Simulation summary

HfTaB2 in Amm2, No. 38 / r2SCAN+rVV10 / elongation of the crystal's equilibrium form: 1.1 / particle flatness (Wulff model): 1.05 / surface area fraction of the dominant form on the equilibrium crystal shape: 38 % / average surface energy of the equilibrium crystal shape: 3.432 J/m² / formation energy of a 5 nm nanoparticle: -0.529 eV per atom / ECS sphericity: 0.95
Rh3Te8 in R-3, No. 148 / r2SCAN+rVV10 / elongation of the crystal's equilibrium form: 1.12 / particle flatness (Wulff model): 1 / surface area fraction of the dominant form on the equilibrium crystal shape: 29 % / average surface energy of the equilibrium crystal shape: 0.806 J/m² / formation energy of a 5 nm nanoparticle: -0.257 eV per atom / ECS sphericity: 0.96
RbCeTe2 in R-3m, No. 166 / r2SCAN+rVV10 / elongation of the crystal's equilibrium form: 1 / particle flatness (Wulff model): 1.01 / average surface energy of the equilibrium crystal shape: 0.39 J/m² / formation energy of a 5 nm nanoparticle: -1.526 eV per atom
Ca2LaZn in I4/mmm, No. 139 / r2SCAN+rVV10 / elongation of the crystal's equilibrium form: 1 / particle flatness (Wulff model): 1.21 / surface area fraction of the dominant form on the equilibrium crystal shape: 24 % / average surface energy of the equilibrium crystal shape: 0.773 J/m² / formation energy of a 5 nm nanoparticle: 0.058 eV per atom / ECS sphericity: 0.94
Ti2ZnIn in P4/mmm, No. 123 / r2SCAN / elongation of the crystal's equilibrium form: 1.17 / particle flatness (Wulff model): 1 / average surface energy of the equilibrium crystal shape: 1.557 J/m² / formation energy of a 5 nm nanoparticle: -0.064 eV per atom / ECS sphericity: 0.92
Sc3Zr2N4 in R-3m / r2SCAN / elongation of the crystal's equilibrium form: 1 / particle flatness (Wulff model): 1.18 / surface area fraction of the dominant form on the equilibrium crystal shape: 76 % / average surface energy of the equilibrium crystal shape: 1.47 J/m² / formation energy of a 5 nm nanoparticle: -1.695 eV per atom
CuHg2InS4 in Pmn2_1, No. 31 / r2SCAN+rVV10 / elongation of the crystal's equilibrium form: 1.51 / particle flatness (Wulff model): 1.047 / surface area fraction of the dominant form on the equilibrium crystal shape: 43 % / average surface energy of the equilibrium crystal shape: 0.43 J/m² / formation energy of a 5 nm nanoparticle: -0.337 eV per atom / ECS sphericity: 0.88
α-KErW2O8 / r2SCAN / elongation of the crystal's equilibrium form: 1.046 / particle flatness (Wulff model): 1.16 / surface area fraction of the dominant form on the equilibrium crystal shape: 41 % / average surface energy of the equilibrium crystal shape: 0.74 J/m² / formation energy of a 5 nm nanoparticle: -2.716 eV per atom / ECS sphericity: 0.91
Si3C in P-4m2, No. 115 / r2SCAN / elongation of the crystal's equilibrium form: 1.03 / particle flatness (Wulff model): 1 / surface area fraction of the dominant form on the equilibrium crystal shape: 95 % / average surface energy of the equilibrium crystal shape: 0.777 J/m² / formation energy of a 5 nm nanoparticle: 0.361 eV per atom / ECS sphericity: 0.87
Hg3Bi4Sb2 in P-1, No. 2 / r2SCAN+rVV10 / elongation of the crystal's equilibrium form: 1.14 / particle flatness (Wulff model): 1.06 / surface area fraction of the dominant form on the equilibrium crystal shape: 18 % / average surface energy of the equilibrium crystal shape: 0.457 J/m² / formation energy of a 5 nm nanoparticle: 0.162 eV per atom / ECS sphericity: 0.94
Sc7Sb2Te2 in Imm2, No. 44 / r2SCAN+rVV10 / elongation of the crystal's equilibrium form: 1.05 / particle flatness (Wulff model): 1.08 / surface area fraction of the dominant form on the equilibrium crystal shape: 17 % / average surface energy of the equilibrium crystal shape: 1.014 J/m² / formation energy of a 5 nm nanoparticle: -0.752 eV per atom / ECS sphericity: 0.96
Al23B50 in P-1, No. 2 / r2SCAN / elongation of the crystal's equilibrium form: 1.05 / particle flatness (Wulff model): 1.43 / surface area fraction of the dominant form on the equilibrium crystal shape: 13 % / average surface energy of the equilibrium crystal shape: 1.937 J/m² / formation energy of a 5 nm nanoparticle: 0.069 eV per atom / ECS sphericity: 0.92